Computed values

monoclinic HfO2 [P21/c], Sr_Hf–Li_i, charge 0, spin 1/2, about C1 symmetry, nucleus: Hf with 7 O at 2.02 to 2.70 Å and 1 Li at 2.57 Å, 2.7 Å from the atom with the most spin by DD-PBE0 on HSE06 geometries (remark: this charge is never the stable one; the isotropic part lacks core polarization) => isotropic component of the ¹⁷⁷Hf hyperfine tensor -15.3 MHz, axial part (A∥ − A_iso)/2 of the ¹⁷⁷Hf hyperfine tensor -0.39 MHz
ordered Hf0.5Zr0.5O2 [Pc], Rh_Hf, polar orthorhombic phase, Hf and Zr in alternate (001) planes, charge 0, spin 1/2, about C1 symmetry, nucleus: Hf with 7 O at 2.02 to 2.35 Å, 3.44 Å from the atom with the most spin by r²SCAN on HSE06 geometries (remark: hardly checked against measurements for such a metal; the isotropic part lacks core polarization) => isotropic component of the ¹⁷⁷Hf hyperfine tensor 2.49 MHz, axial part (A∥ − A_iso)/2 of the ¹⁷⁷Hf hyperfine tensor 0.55 MHz